Within r2SCAN, the (20-1) surface of Ta12O29 [C2/m] (ending in O (out of TaO) over Ta (out of TaO2), 2 O (out of TaO2), Ta (out of TaO) and 2 O) is found to have a directionally averaged tensile surface stress of 4.1 N/m. The (130) facet of Sc3CuS [Cmcm] (outermost layer ScCu, subsurface 2 Sc) was studied in r2SCAN, where its directionally averaged tensile surface stress equals 1.2 N/m. Within r2SCAN, the (101) facet of ErCo2B2 [I4/mmm] (outermost layer a half-occupied layer of Er, subsurface Co) is found to have a directionally averaged tensile surface stress of 1.0 N/m. Within r2SCAN, the (11-20) facet of FeTi3S6 [P-31c] (outermost layer S (out of 3 S), subsurface 2 S (out of 3 S), FeTi3, 3 S, 3 S and FeTi3) is found to have a directionally averaged tensile surface stress of 0.4 N/m. Within r2SCAN, the (100) facet of C15 YPt2 (outermost layer a half-occupied layer of Y, subsurface 2 Pt) is found to have a directionally averaged tensile surface stress of 1.2 N/m. The (001) facet of AgInTiS3 [Cmcm] (outermost layer a half-occupied layer of AgInS, subsurface S) was studied in r2SCAN, where its directionally averaged tensile surface stress equals 0.6 N/m. Within r2SCAN, the (010) surface of Ag3SnP7 [P21/m] (ending in half a plane of AgSnP over Ag) is found to have a directionally averaged tensile surface stress of 0.1 N/m. Within r2SCAN, the (10-1) facet of Ta2NiP [P2_1/m] (outermost layer P, subsurface Ta) is found to have a directionally averaged tensile surface stress of 2.0 N/m. The (001) facet of FeB-type titanium monosilicide (outermost layer Ti, subsurface Si) was studied in r2SCAN, where its directionally averaged tensile surface stress equals 1.2 N/m. The (100) facet of ε1-copper germanide [Pmmn] (outermost layer Cu3Ge, subsurface Cu3Ge) was studied in r2SCAN, where its directionally averaged tensile surface stress equals 4.1 N/m. Within r2SCAN, the (001) facet of LuFe2Si2 [I4/mmm] (outermost layer a half-occupied layer of Lu, subsurface Si) is found to have a directionally averaged tensile surface stress of 1.9 N/m. The (010) surface of CaTaO2N [Pmc21] (ending in 2 O over O) was studied in r2SCAN, where its directionally averaged tensile surface stress equals 2.0 N/m. The (001) facet of VCoSi [Pnma] (outermost layer V, subsurface Si) was studied in r2SCAN, where its directionally averaged tensile surface stress equals 0.1 N/m. Within r2SCAN, the (001) surface of CaPdSn [Pnma] (ending in Ca over Pd) is found to have a directionally averaged tensile surface stress of 1.0 N/m. Within r2SCAN, the (0001) facet of palmierite-type Ba3Nb2O8 [R-3m] (outermost layer Ba, subsurface 3 O) is found to have a directionally averaged tensile surface stress of 0.8 N/m. Within r2SCAN, the (103) facet of LaRh2Si2N [I4/mmm] (outermost layer a half-occupied layer of N, subsurface Rh) is found to have a directionally averaged tensile surface stress of 0.1 N/m.